Calculated properties

Task: estimate the r²SCAN+rVV10 result for the reaction Ga-O-H* + SiMe3(NMe2) → Ga-O-SiMe3* + HNMe2 (next cycle's ligand exchange; following O-H* + GaMe3 → O-GaMe2* + CH4 and then O-GaMe2* + H2O → O-GaMe(OH)* + CH4 and then O-GaMe(OH)* + H2O → O-Ga(OH)2* + CH4; the grafted Ga is bonded to one O and one OH of the surface) on α-cristobalite SiO2(101) with 4.9 single silanols per nm² (1.63 nm² cell) (remark: includes a rearrangement of the surface; the starting surface has a lower form).
Answer: vibrational zero-point contribution to the adsorption energy ΔE_ads in the pre-reaction complex 0.00 eV

Q: What does DD-PBE0 on HSE06 geometries give for a N-for-O substitution complexed with a N-for-O substitution in α-quartz GeO2 (charge -1, spin 1/2, about C1 symmetry, nucleus: O with 2 Ge at 1.74 to 1.76 Å, 2.88 Å from the atom with the most spin) (remark: this charge is never the stable one)?
A: The isotropic hyperfine parameter a for ¹⁷O is -4.61 MHz, the ¹⁷O dipolar hyperfine coupling T (A∥ = a_iso + 2T) is -1.04 MHz, the ¹⁷O C_Q is -7.46 MHz and the spin density integrated over the atom's Voronoi cell is 0.004 electrons.